First-principles data

| crystal | symmetry | case | method | remark | result |
|---|---|---|---|---|---|
| FeMnCa4N4 | No. 8 | - | GGA-PBEsol | not the ground state | electronic density of states near the Fermi level (within about 0.4 eV) 0.461 states/eV per atom; spin polarisation of the electronic states near the Fermi level 19.72 %; shear modulus (VRH average) 48.11 GPa; aggregate Young's modulus Y (VRH) 121.2 GPa; highest phonon frequency at q = 0 for the cell used in the calculation 714.3 1/cm; maximum local spin moment 1.576 μB |
| LuOsSi3 | I4mm | - | optPBE-vdW | - | electronic density of states near the Fermi level (within about 0.2 eV) 0.376 states/eV per atom |
| ordered Mg0.25Cd0.25Zn0.5S | No. 38 | - | GGA-PBEsol | - | average electron effective mass 0.17 m₀ |
| ordered Mg1.5Zn0.5SiO4 | No. 8 | +2% uniaxial strain parallel to [001] | rigid-ion Morse (force field) | without LO-TO splitting | highest optical phonon frequency at Γ 873 1/cm |